Calculated properties

Lu7BiO12 [C2/c] | r²SCAN | average volume per atom: 14.3 Å3/atom
rhombohedral Re2Ba3O9 [R-3m, rhombohedral] | r²SCAN (remark: the magnetic order is undecided) | max. atomic moment: 0.28 Bohr magnetons | saturation magnetization: 0.00 T | magnitude of the spin polarization at the Fermi level: 0.00 % | energy change from FM to the most stable non-FM ordering: -3 meV per magnetic atom
triclinic WBa3Rb5Sb3O16 [P1, triclinic] | HSE | calculated Eg: 4.77 eV
triclinic Ga9As8N [P1, triclinic] | r²SCAN | formation energy: -0.39 eV per atom
rhombohedral AlNiLiBr6 [R3, rhombohedral] | r²SCAN (remark: the magnetic order is undecided) | net magnetization: 0.22 Bohr magnetons per atom
cubic ordered BaHf0.5Ti0.5O3 [Fm-3m, cubic] | DD-r²SCANH with spin-orbit coupling | calculated Eg: 4.58 eV [experiment: BaHf0.5Ti0.5O3 (alloy, amorphous): optical gap = 4.6 eV (film, direct allowed transition fit, spectroscopic ellipsometry)]
rhombohedral PtPbF6 [R-3, rhombohedral] | r²SCAN+rVV10 | bulk modulus B0: 65 GPa
cubic Sn7HgPt4 [P-43m, cubic], H in an interstitial position | BEEF-vdW | difference in total cell magnetic moment (with minus without one interstitial H atom): 0.00 Bohr magnetons
orthorhombic NiZr3N [Cmcm, orthorhombic] | r²SCAN | formation energy: -1.05 eV per atom
monoclinic TlAg2Cu2Na7As4 [Cm, monoclinic] | r²SCAN+rVV10 | net magnetization: 0.00 Bohr magnetons per atom
trigonal Li2La8Si6O26 [P-3, trigonal] | r²SCAN | G-modulus: 42 GPa | tensile modulus: 108 GPa
orthorhombic GaLaAs2 [Pnma, orthorhombic] | HSE | average volume per atom: 24.9 Å3/atom
orthorhombic Ti2ScBa3O9 [Cmcm, orthorhombic] | r²SCAN+U | density: 5.50 g/cm^3 | energy above the lowest-energy combination of other phases: 15 meV/atom
monoclinic ZnCd6Sb2Te4 [C2, monoclinic] | r²SCAN+rVV10 | net magnetization: 0.00 Bohr magnetons per atom
triclinic IrAlI2Br4 [P-1, triclinic] | r²SCAN+rVV10 | formation energy: -0.73 eV per atom
TiTaFeCoAs2 [P21/m], (101) surface | r²SCAN | surface energy: 1.85 J m⁻²
cubic Ni8Co8Sc6Si7 [Fm-3m, cubic] | r²SCAN | formation energy: -0.64 eV per atom
cubic cesium lead chloride [Pm-3m, cubic] | r²SCAN | net magnetization: 0.00 Bohr magnetons per atom
tetragonal TiTl4O4 [I-4, tetragonal], start: r²SCAN | GW (G₀W₀@r²SCAN) | calculated Eg: 2.81 eV
monoclinic Be3ZnSe4 [Cm, monoclinic], without spin polarization | r²SCANh | average volume per atom: 18.5 Å3/atom
hexagonal Ge2WN4 [P63/mmc, hexagonal] | r²SCAN | density: 7.93 g/cm^3 | energy above the lowest-energy combination of other phases: -50 meV/atom | cohesive energy: 5.31 eV per atom
NdCo2Si2 [I4/mmm] | r²SCAN | formation energy: -0.69 eV per atom
cubic Co3Si [Fm-3m, cubic], (331) slab | r²SCAN | work function Φ: 4.89 eV
hexagonal AlGa2Au6 [P-62m, hexagonal], without spin polarization | r²SCAN | density: 14.69 g/cm^3 | cohesive energy: 3.45 eV per atom | density of states at the Fermi level: 0.239 per eV per atom